First-principles data

Q: What does PET-OMAD-S (machine-learned potential) give for P_Se in PbSe2 in No. 140 (1 of 16 replaced)?
A: The substitution energy is 0.80 eV.

Task: estimate the r²SCAN result for Sb substituting for Sn in Ba5In2Sn in Fmmm (1 in 4).
Answer: substitution energy -1.20 eV

Q: What does r2SCAN+SOC give for vanadium on the Zr site (6-fold site) in WZrC2 in No. 143 (1 of 9 replaced)?
A: The substitution energy is 0.65 eV.

Task: estimate the PBEsol result for Ge_Al (site 1 of 3) in Al3Ga3P5Sb in No. 8 (1 of 9 replaced) (remark: doubtful: it relaxed to a cell whose proportions differ from the given one's by over 8%).
Answer: substitution energy 1.80 eV

Task: estimate the PBEsol result for Cd substituting for Sn in Sr2Pt4Ga3Sn in P-4m2 (1 in 4).
Answer: substitution energy 0.66 eV

Q: What does r²SCAN give for F substituting for O in Cs3PtO4 in I4/mmm (1 in 16)?
A: The substitution energy is -2.93 eV.

Task: estimate the optPBE-vdW result for Ga_Si in Ni6BSi2 in No. 157 (1 of 6 replaced).
Answer: substitution energy 0.54 eV

Task: estimate the PET-OMAD-S (machine-learned potential) result for Ca_Ir in L10 IrNb (1 of 16 replaced).
Answer: substitution energy 3.06 eV

Task: estimate the HSE06 result for Cu substituting for Ag in Au5Ag in Cmmm (1 in 6).
Answer: substitution energy 0.04 eV

Task: estimate the r2SCAN+rVV10 result for As_S in GaAuS2 in No. 166 (1 of 14 replaced).
Answer: substitution energy 2.20 eV

Task: estimate the r²SCAN result for Na substituting for Cd in CdIn2O4 in I41/amd (1 in 4).
Answer: substitution energy 1.32 eV

Q: What does MACE-MPA-0 (machine-learned potential) give for Hf_Nb (next to 2 Cu and 12 Nb) in Cu2Nb3 in No. 139 (1 of 15 replaced)?
A: The substitution energy is 0.45 eV.

Q: What does HSE06 give for Nb_Sn in orthorhombic SnCaO3 (1 of 8 replaced) (remark: doubtful: it includes the strain energy of another functional's geometry)?
A: The substitution energy is -2.29 eV.

Q: What does SevenNet-0 (machine-learned potential) give for Se_N (site 1 of 2) in gamma-Nb4N3 in No. 139 (1 of 15 replaced)?
A: The substitution energy is 2.69 eV.

Q: What does HSE06 give for Re_Ti in NiAs-type TiSe in No. 194 (1 of 18 replaced)?
A: The substitution energy is 3.68 eV.

Q: What does LDA give for Pb substituting for Al (site 1 of 2) in InAl2P3 in R3 (1 in 16) (remark: doubtful: it includes the strain energy of another functional's geometry)?
A: The substitution energy is 2.61 eV.

Task: estimate the r2SCAN+SOC result for Sb_Si in HfSiC2 in No. 115 (1 of 8 replaced) (remark: doubtful: it includes the strain energy of another functional's geometry).
Answer: substitution energy 2.27 eV

Q: What does PBEsol give for Pd_Co in AgCoRu6 in No. 123 (1 of 4 replaced)?
A: The substitution energy is 0.44 eV.

Q: What does HSE06 give for Si_Ge (next to 6 Os and 3 Sc) in OsScGe in No. 189 (1 of 9 replaced)?
A: The substitution energy is -1.33 eV.

Q: What does PBEsol+D3(BJ) give for Cd_Zn in InZnPS in No. 160 (1 of 7 replaced) (remark: doubtful: it includes the strain energy of another functional's geometry)?
A: The substitution energy is 0.14 eV.

Task: estimate the HSE06 result for Sb_Sn in GeSi3C3Sn in No. 6 (1 of 4 replaced) (remark: doubtful: it includes the strain energy of another functional's geometry).
Answer: substitution energy 1.40 eV

Q: What does HSE06+D3(BJ) give for I_Te in TiHfSe3Te in No. 156 (1 of 4 replaced) (remark: doubtful: it includes the strain energy of another functional's geometry)?
A: The substitution energy is -0.45 eV.

Q: What does LDA give for Cu_Co (16-fold site) in Co5Hf in No. 216 (1 of 20 replaced) (remark: doubtful: it includes the strain energy of another functional's geometry)?
A: The substitution energy is 0.01 eV.

Q: What does MACE-MPA-0 (machine-learned potential) give for Pd_Al in AlB2 in No. 191 (1 of 24 replaced)?
A: The substitution energy is 1.31 eV.